{"compound": "Tl₂Cu₂SnS₄", "space_group": "Ibam, #72", "method": "AMSET without the carriers' screening of phonons (r²SCAN's bands fitted to HSE06's, with spin-orbit coupling)", "ratio of POP to total scattering rate for holes in the pristine crystal at T = 600 K [%]": 99, "AMSET p-type PF_best/PF_worst at 600 K and the optimal doping for the best axis": 4.2, "doping-optimised p-type AMSET power factor along the most favourable axis at 600 K [μW/(cm K²)]": 5.8, "AMSET electrical conductivity at 600 K for a hole concentration of 10¹⁹ cm⁻³ [S/cm]": 9, "hole drift mobility μ computed using AMSET at a carrier density of 10¹⁹ cm⁻³ and 600 K [cm² V⁻¹ s⁻¹]": 6}
{"compound": "CaAg₂Zn₃", "space_group": "P6/mmm, #191", "method": "DFT (r2SCAN)", "mean atomic volume [Å^3/atom]": 18.4}
{"compound": "Zr4Ag2O", "space_group": "Fd-3m", "method": "DFT (r2SCAN)", "shear elastic modulus [GPa]": 55, "tensile modulus [GPa]": 147}
{"compound": "Sr₂CuGeSi₂", "space_group": "Fmmm, #69", "method": "DFT (r2SCAN)", "resistivity ρ at 300 K [μΩ cm]": 45.9}
{"compound": "As2Se3", "space_group": "P21/c", "system": "temperature: 300", "method": "Boltzmann equation in the hybrid HSE06+D3", "HSE06-BTE ⟨κl⟩ at 300 K [W/(m K)]": 2.21, "HSE06-BTE phonon thermal conductivity at 300 K, minimised over all directions [W/(m K)]": 0.95, "HSE06 Boltzmann-transport lattice thermal conductivity anisotropy (highest/lowest direction) at 300 K": 3.71, "phonon ⟨Γ/ω⟩ at 300 K (HSE06, BTE) [%]": 0.99, "fractional contribution of the wave-like channel to κph at T = 300 K (BTE, HSE06 force constants) [%]": 4.02, "lab value": "As2Se3 (phase not stated): thermal conductivity = 1.4 W/(m K) (298 K)"}
{"compound": "pyrochlore Dy₂Pt₂O₇", "method": "PBE0", "clamped-ion dielectric permittivity ε(∞)": 5.63, "frequency of the lowest Γ-point optical mode [1/cm]": 75, "highest optical phonon frequency for q → 0 including the nonanalytic term [1/cm]": 732}
{"compound": "defect chalcopyrite ZnGa₂Te₄", "method": "r²SCAN+rVV10", "D_calc [g/cm³]": 5.64, "E_compound − E_competing phases [meV/atom]": -17, "cohesive energy Ec [eV/atom]": 2.98, "lab value": "density = 5.67 g/cm³ (defect chalcopyrite, structure assignment uncertain)"}
{"compound": "YZrB₄(0001) surface", "space_group": "P6/mmm, #191", "method": "DFT (r2SCAN)", "work function [eV]": 3.12}
{"compound": "Zr2Mo2C3", "space_group": "C2/m", "method": "DFT (r2SCAN)", "formation energy per atom [eV/atom]": -0.62}
{"compound": "PbTi₃O₇", "space_group": "P2₁/m, #11", "method": "r²SCANh", "remark": "without LO-TO splitting", "ω_max(Γ) [1/cm]": 842}
{"compound": "zinc-blende CaSe", "method": "DFT (r2SCAN)", "mean atomic volume [Å^3/atom]": 35.3}
{"compound": "naldrettite (Pd₂Sb)", "method": "DFT (r2SCAN)", "net magnetic moment μ [Bohr magnetons per atom]": 0.00}
{"compound": "ZnInGaO₄", "space_group": "R3m, #160", "method": "phonons at Γ and the response to a field (r²SCAN)", "total (electronic + ionic) dielectric constant passed to AMSET": 10.6, "effective POP energy [meV]": 69}
{"compound": "BaAg₂Zn₃(10-10) surface", "space_group": "P6/mmm, #191", "method": "DFT (r2SCAN)", "work function [eV]": 2.13}
{"compound": "MgZn₇Se₈", "space_group": "F-43m, #216", "method": "DFT (r2SCAN)", "D_calc [g/cm³]": 4.99, "E_compound − E_competing phases [meV/atom]": 9, "cohesive energy Ec [eV/atom]": 2.93}
{"compound": "Y₂MnFeO₆(010) surface", "space_group": "P2₁/c, #14", "method": "DFT (r2SCAN)", "ionisation energy [eV]": 4.74}